Simulation summary

* Rh (space group No. 225), under uniaxial strain perpendicular to (110), in-plane lattice parameters fixed: DFT (r2SCAN) (remark: run without spin, though a magnetic state lies lower at the highest stress; past the first instability in r2SCAN) d(Rh–Rh) (most elongated Rh–Rh bond, tensile strain ε = 12%) 3.010 Å, d(Rh–Rh) (most elongated Rh–Rh bond, tensile strain ε = 15%) 3.090 Å, d(Rh–Rh) (most elongated Rh–Rh bond, tensile strain ε = 18%) 3.171 Å, d(Rh–Rh) (most elongated Rh–Rh bond, tensile strain ε = 21%) 3.251 Å, d(Rh–Rh) (most elongated Rh–Rh bond, tensile strain ε = 24%) 3.332 Å, d(Rh–Rh) (most elongated Rh–Rh bond, tensile strain ε = 27%) 3.413 Å
* Mo(NH₃)(CO)₄* decomposition to Mo(NH₂)(CO)₄* + H* over Mo/N-terminated β-Mo₂N(001): optB88-vdW//rev-vdW-DF2 (remark: the same calculation in rev-vdW-DF2 missed its lab check) activation energy from the adsorbed reactant 1.11 eV
* amorphous In-Ga-Zn oxide (In:Ga:Zn = 2:1:3), O atom (of a hydroxyl; neighbours In at 2.15 Å (which has 6 O), In at 2.17 Å (5 O), In at 2.40 Å (6 O); H at 0.994 Å; 0.99 Å from the defect) at interstitial H (charge +1; as a hydroxyl; nearest metals In at 2.6 Å, Ga at 2.6 Å, In at 2.7 Å, In at 3.1 Å and In at 3.2 Å): HSE06 ΔSCF on r2SCAN geometries (remark: a learned potential made the glass; includes a lasting rearrangement of the glass; without the cell's charged background, about 0.2 eV higher per unit of positive charge) EB(O 1s) − ⟨EB(O 1s, defect-free film)⟩ 1.27 eV
* bare α-Al2O3(0001), surface O atom (bonded to 3 Al, and to Co of the adsorbate; 0.1 Å below the adsorbate-free surface's top heavy atom) beside the adsorbed product of the step CCTBA → CO* + C11H10Co2O5* (CCTBA dissociates at its Co-C bond), coverage 0.73 per nm²: PBEsol ΔSCF on r2SCAN+rVV10 geometries (remark: its lab check passed, but had no case like this; the product may have lower forms) O 1s binding energy (referenced to the vacuum level of the adsorbate-free surface, calibrated to one measured line) 535.40 eV, O 1s CLS relative to the substrate component -0.07 eV